DFT results

tetragonal CrFeNi<sub>8</sub> (P4/n), 2 + 2 superlattice / DFT (PBEsol) (remark: doubtful) / net spin moment 0.28 Bohr magnetons per atom
Mn2Mo2Fe (P4/n), 2 + 2 superlattice / DFT (PBEsol) / net spin moment 0.89 Bohr magnetons per atom
tetragonal MoCoRhGa (P4/mmm), 2 + 2 superlattice / DFT (PBEsol) / net spin moment 0.21 Bohr magnetons per atom
cubic MgZrCo<sub>4</sub> (F-43m) / DFT (PBEsol) / net spin moment 0.50 Bohr magnetons per atom
orthorhombic FeNiCo<sub>6</sub>Al<sub>4</sub> (Pmmm), 1 + 1 superlattice / r²SCAN-L / net spin moment 0.64 Bohr magnetons per atom
trigonal Na<sub>2</sub>TiAlTe<sub>4</sub> (P-3m1), 1 + 1 superlattice / r2SCAN meta-GGA / net spin moment 0.12 Bohr magnetons per atom
monoclinic SrCaVO<sub>3</sub> (P2/c), 2 + 2 superlattice / HSE12s (remark: not the ground state) / net spin moment 0.50 Bohr magnetons per atom
orthorhombic SrCo<sub>2</sub>Ga (Pmmn) / DFT (PBEsol) / net spin moment 0.56 Bohr magnetons per atom
CrSCl, sheet, two layers, turned 180°, Cl over Cr / r²SCAN+rVV10+SOC / net spin moment 1.00 Bohr magnetons per atom
orthorhombic Fe<sub>6</sub>AlGa (Pmmn), 2 + 2 superlattice / DFT (PBEsol) / net spin moment 1.45 Bohr magnetons per atom
IrFe2Co2Ni (P2), 1 + 1 superlattice / DFT-LDA / net spin moment 1.20 Bohr magnetons per atom
orthorhombic TiAu<sub>5</sub> (Cmmm) / DFT (PBEsol) / net spin moment 0.10 Bohr magnetons per atom
orthorhombic MnFePtNi<sub>3</sub> (Pmmm), 2 + 2 superlattice / DFT (PBEsol) / net spin moment 1.33 Bohr magnetons per atom
AlCo2 (Fd-3m) / DFT-LDA / net spin moment 0.62 Bohr magnetons per atom
rhombohedral Pt<sub>2</sub>CoNi<sub>2</sub>Al<sub>3</sub> (R3m) / MS0 / net spin moment 0.19 Bohr magnetons per atom
MnNi2Pd2Cu3 (P4mm), 1 + 1 superlattice / mBEEF / net spin moment 0.61 Bohr magnetons per atom
EuZnSi (P63/mmc) / r²SCAN+SOC / net spin moment 2.33 Bohr magnetons per atom
rutile CuF<sub>2</sub> (P4<sub>2</sub>/mnm) / vdW-DF-cx (remark: doubtful: the run may have ended in a false, metastable or unconverged electronic or spin state) / net spin moment 0.00 Bohr magnetons per atom
tetragonal Sc<sub>4</sub>Co<sub>3</sub>Ga (P4/mmm) / SOGGA11 / net spin moment 0.10 Bohr magnetons per atom
triclinic Hf<sub>2</sub>Ti<sub>2</sub>Te<sub>3</sub>Se<sub>3</sub> (P-1), 2 + 2 superlattice / r2SCAN meta-GGA / net spin moment 0.15 Bohr magnetons per atom
trigonal Ce<sub>2</sub>Au<sub>2</sub>SiGe (P3m1), 1 + 1 superlattice / TM / net spin moment 0.34 Bohr magnetons per atom
tetragonal HfTaMn<sub>2</sub> (P4/mmm) / DFT (PBEsol) / net spin moment 0.10 Bohr magnetons per atom
ZrTiMn2Co2 (Imm2), 1 + 1 superlattice / DFT (PBEsol) / net spin moment 0.29 Bohr magnetons per atom
ZrNbFe (P4/mmm), 1 + 1 superlattice / DFT-LDA / net spin moment 0.07 Bohr magnetons per atom